DFT results

Q: What does r²SCAN give for Ta incorporated on the In sublattice in indium phosphide (net spin 0 μB at charge +2 and 1 μB at charge +1)?
A: The generalized coordinate change ΔQ, charge states +2/+1 is 1.45 amu^½ Å and the maximum ionic displacement between the +2 and +1 charge states is 0.04 Å.

Task: estimate the HISS result for Tc incorporated on the Ti sublattice in antiferrodistortive strontium titanate (net spin 0 μB at charge +3 and 1 μB at charge +2) (remark: depends on the cell's size; may include a distortion of the host itself).
Answer: generalized coordinate change ΔQ, charge states +3/+2 1.99 amu^½ Å and maximum ionic displacement between the +3 and +2 charge states 0.12 Å

Q: What does HSE give for Si on Hf's site next to Si on Hf's site in monoclinic HfO2 (P21/c) (net spin 1 μB at charge +1 and 0 μB at charge 0)?
A: The generalized coordinate change ΔQ, charge states +1/0 is 3.51 amu^½ Å and the maximum ionic displacement between the +1 and 0 charge states is 0.25 Å.

Q: What does DD-r²SCAN give for Cd incorporated on the Ga sublattice neighboring Zn incorporated on the Ga sublattice in gallium nitride (net spin 2 μB at charge 0 and 1 μB at charge -1)?
A: The generalized coordinate change ΔQ, charge states 0/-1 is 1.50 amu^½ Å and the maximum ionic displacement between the 0 and -1 charge states is 0.09 Å.

Task: estimate the HSE result for a vacant Al site in aluminum arsenide (net spin 2 μB at charge +1 and 3 μB at charge 0, in a metastable form at charge +1) (remark: the same atoms are lower as another defect; may be a broken-symmetry spin state; the spin is unsure).
Answer: generalized coordinate change ΔQ, charge states +1/0 3.77 amu^½ Å and maximum ionic displacement between the +1 and 0 charge states 0.21 Å

Task: estimate the HSE result for Cd incorporated on the Ga sublattice in monoclinic gallium oxide (on the Ga site with 6 O neighbours at a mean 2.00 Å, net spin 2 μB at charge +1 and 1 μB at charge 0).
Answer: generalized coordinate change ΔQ, charge states +1/0 1.65 amu^½ Å and maximum ionic displacement between the +1 and 0 charge states 0.09 Å

Task: estimate the HSE result for an O vacancy close to the interface between SiO2 and 4H-SiC(1-100) (2.0 Å into the amorphous SiO2 from interface 1, at a site bonded to 2 Si) (remark: one site in one model; one charge is only metastable; a nearby site is lower; a lower state of another sort isn't counted; the carrier is trapped on other atoms nearby; this method missed its lab check; includes rebonding).
Answer: offset ΔQ of the potential energy minima in the configuration coordinate diagram, 0/-1 4.4 amu^½ Å

Task: estimate the HSE result for interstitial-type O defect near the boundary of non-crystalline HfO2 on non-crystalline Al2O3 (3.1 Å into the amorphous HfO2 from interface 1, bonded to 2 Hf + 1 O at charge +2, bonded to 3 Hf at charge -2) (remark: one site in one model; includes a wider rearrangement of the stack; the defect moves or rebonds away from this site; not converged with the cell's size; this method missed its lab check; includes rebonding).
Answer: offset ΔQ of the potential energy minima in the configuration coordinate diagram, 0/-2 36.9 amu^½ Å

Task: estimate the HISS result for P incorporated on the Si sublattice neighboring P incorporated on the Si sublattice in beta-silicon nitride (net spin 0 μB at charge 0 and 1 μB at charge -1) (remark: it has rearranged away from the named sites; one charge is never the lowest (negative U)).
Answer: generalized coordinate change ΔQ, charge states 0/-1 3.01 amu^½ Å and maximum ionic displacement between the 0 and -1 charge states 0.44 Å

Q: What does HSE give for interstitial H near the interfaces of the HfO2/SiO2 stack on Si(001) (1.3 Å into the amorphous HfO2 from interface 3, the second interface of SiO2 with HfO2, bonded to 1 O at charge +1, bonded to 2 Hf at charge -1) (remark: one site in one model; includes a wider rearrangement of the stack; not converged with the cell's size; this method missed its lab check; includes rebonding)?
A: The offset ΔQ of the potential energy minima in the configuration coordinate diagram, +1/-1 is 17.3 amu^½ Å.

Q: What does r²SCAN give for Cr incorporated on the La sublattice in hexagonal lanthanum oxide (P-3m1, No. 164) (net spin 5 μB at charge -2 and 4 μB at charge -3) (remark: one charge is never the lowest (negative U); the spin is unsure; it has rearranged away from the named sites)?
A: The generalized coordinate change ΔQ, charge states -2/-3 is 8.24 amu^½ Å and the maximum ionic displacement between the -2 and -3 charge states is 0.83 Å.

Task: estimate the HISS result for B at a substitutional site neighboring the H interstitial in cubic diamond (carbon) (net spin 0 μB at charge 0 and 1 μB at charge -1) (remark: the pair isn't bound at some charges).
Answer: generalized coordinate change ΔQ, charge states 0/-1 2.50 amu^½ Å and maximum ionic displacement between the 0 and -1 charge states 1.18 Å

Task: estimate the DD-r²SCAN result for Cu on Sn's site in rutile SnO2 (P42/mnm) (net spin 4 μB at charge +1 and 3 μB at charge 0, in a metastable form at charge 0) (remark: the spin is unsure).
Answer: generalized coordinate change ΔQ, charge states +1/0 3.14 amu^½ Å and maximum ionic displacement between the +1 and 0 charge states 0.18 Å

Q: What does DD-r²SCAN give for Os on Ga's site in zinc-blende GaP (F-43m) (net spin 0 μB at charge +1 and 1 μB at charge 0)?
A: The generalized coordinate change ΔQ, charge states +1/0 is 2.03 amu^½ Å and the maximum ionic displacement between the +1 and 0 charge states is 0.12 Å.

Task: estimate the HSE result for a native Si interstitial in zinc-blende silicon carbide (net spin 0 μB at charge +4 and 1 μB at charge +3) (remark: depends on the cell's size).
Answer: generalized coordinate change ΔQ, charge states +4/+3 0.32 amu^½ Å and maximum ionic displacement between the +4 and +3 charge states 0.02 Å

Task: estimate the HSE result for Sb incorporated on the Zn sublattice in zinc oxide (net spin 0 μB at charge +3 and 1 μB at charge +2, in a metastable form at charge +2) (remark: one charge is never the lowest (negative U)).
Answer: generalized coordinate change ΔQ, charge states +3/+2 1.69 amu^½ Å and maximum ionic displacement between the +3 and +2 charge states 0.16 Å

Q: What does r²SCAN give for W incorporated on the Al sublattice in aluminum nitride (net spin 3 μB at charge 0 and 4 μB at charge -1) (remark: the spin is unsure)?
A: The generalized coordinate change ΔQ, charge states 0/-1 is 3.09 amu^½ Å and the maximum ionic displacement between the 0 and -1 charge states is 0.20 Å.

Q: What does DD-r²SCAN give for Pb incorporated on the Zn sublattice in zinc selenide (net spin 0 μB at charge +2 and 1 μB at charge +1)?
A: The generalized coordinate change ΔQ, charge states +2/+1 is 2.67 amu^½ Å and the maximum ionic displacement between the +2 and +1 charge states is 0.12 Å.

Task: estimate the r²SCAN result for Co on In's site in bixbyite In2O3 (Ia-3) (on the In site with 6 O neighbours at a mean 2.18 Å, net spin 1 μB at charge +1 and 2 μB at charge 0, in a metastable form at charge 0) (remark: a lower electronic state was found).
Answer: generalized coordinate change ΔQ, charge states +1/0 2.14 amu^½ Å and maximum ionic displacement between the +1 and 0 charge states 0.24 Å

Task: estimate the HISS result for interstitial N in HfZrO4 (Pc) (net spin 0 μB at charge +5 and 1 μB at charge +4, in a metastable form at charge +5) (remark: one charge is never the lowest (negative U); an unsure charge correction; a lower structure may be missing).
Answer: generalized coordinate change ΔQ, charge states +5/+4 3.35 amu^½ Å and maximum ionic displacement between the +5 and +4 charge states 0.33 Å

Q: What does HSE give for a near-interface V_Ga for SiO2 on polar-face Al0.25Ga0.75N (5.8 Å into the Al0.25Ga0.75N from interface 1, the metal face, (0001), of Al0.25Ga0.75N against SiO2, at a site bonded to 4 N) (remark: one site in one model; the defect moves or rebonds away from this site; not converged with the cell's size; a broken-symmetry spin state; this method missed its lab check; includes rebonding)?
A: The offset ΔQ of the potential energy minima in the configuration coordinate diagram, +2/0 is 14.3 amu^½ Å.

Q: What does HSE give for an O vacancy near the interface of ZrO2/SiO2 on Si(001) (1.7 Å into the amorphous SiO2 from interface 3, the second interface of SiO2 with ZrO2, at a site bonded to 2 Si) (remark: one site in one model; one charge is only metastable; this method missed its lab check; includes rebonding)?
A: The offset ΔQ of the potential energy minima in the configuration coordinate diagram, +1/0 is 9.1 amu^½ Å.

Task: estimate the HSE result for Re incorporated on the Mg sublattice in magnesium oxide (net spin 1 μB at charge 0 and 0 μB at charge -1).
Answer: generalized coordinate change ΔQ, charge states 0/-1 1.13 amu^½ Å and maximum ionic displacement between the 0 and -1 charge states 0.09 Å

Q: What does DD-r²SCAN give for Mg incorporated on the Al sublattice in alpha-alumina (R-3c, No. 167) (net spin 1 μB at charge 0 and 0 μB at charge -1)?
A: The generalized coordinate change ΔQ, charge states 0/-1 is 1.72 amu^½ Å and the maximum ionic displacement between the 0 and -1 charge states is 0.17 Å.

Q: What does HSE06+D3(BJ) give for S at the O site near the interface of a-Al2O3 on ML MoS2 (3.6 Å into the amorphous Al2O3 from interface 1, at a site bonded to 3 Al) (remark: one site in one model; includes a wider rearrangement of the stack; not converged with the cell's size; this method missed its lab check; includes rebonding)?
A: The offset ΔQ of the potential energy minima in the configuration coordinate diagram, +2/0 is 9.2 amu^½ Å.

Task: estimate the HISS result for C on Si's site next to Sb on Si's site in diamond cubic Si (Fd-3m) (net spin 0 μB at charge +1 and 1 μB at charge 0) (remark: the pair isn't bound at some charges).
Answer: generalized coordinate change ΔQ, charge states +1/0 2.53 amu^½ Å and maximum ionic displacement between the +1 and 0 charge states 0.40 Å

Task: estimate the DD-r²SCAN result for N incorporated on the O sublattice in zircon-type ZrSiO4 (net spin 1 μB at charge 0 and 0 μB at charge -1).
Answer: generalized coordinate change ΔQ, charge states 0/-1 2.13 amu^½ Å and maximum ionic displacement between the 0 and -1 charge states 0.15 Å

Task: estimate the HISS result for Mn incorporated on the B sublattice in cubic boron nitride (net spin 4 μB at charge 0 and 5 μB at charge -1).
Answer: generalized coordinate change ΔQ, charge states 0/-1 0.65 amu^½ Å and maximum ionic displacement between the 0 and -1 charge states 0.07 Å

Q: What does HSE give for F incorporated on the Te sublattice in cadmium telluride (net spin 1 μB at charge 0 and 0 μB at charge -1) (remark: one charge is never the lowest (negative U); it has rearranged away from the named sites)?
A: The generalized coordinate change ΔQ, charge states 0/-1 is 8.68 amu^½ Å and the maximum ionic displacement between the 0 and -1 charge states is 0.48 Å.

Task: estimate the HISS result for a vacant Si site neighboring the H interstitial in α-quartz silica (P3221, No. 154) (net spin 1 μB at charge 0 and 0 μB at charge -1, in a metastable form at charge 0 and -1).
Answer: generalized coordinate change ΔQ, charge states 0/-1 2.97 amu^½ Å and maximum ionic displacement between the 0 and -1 charge states 0.38 Å

Q: What does HISS give for F incorporated on the O sublattice in cubic yttrium oxide (Ia-3, No. 206) (net spin 1 μB at charge 0 and 0 μB at charge -1, in a metastable form at charge -1)?
A: The generalized coordinate change ΔQ, charge states 0/-1 is 2.15 amu^½ Å and the maximum ionic displacement between the 0 and -1 charge states is 0.13 Å.

Task: estimate the HSE result for Pt incorporated on the Zr sublattice in baddeleyite (zirconia) (net spin 1 μB at charge -1 and 0 μB at charge -2, in a metastable form at charge -2) (remark: one charge is never the lowest (negative U)).
Answer: generalized coordinate change ΔQ, charge states -1/-2 2.84 amu^½ Å and maximum ionic displacement between the -1 and -2 charge states 0.40 Å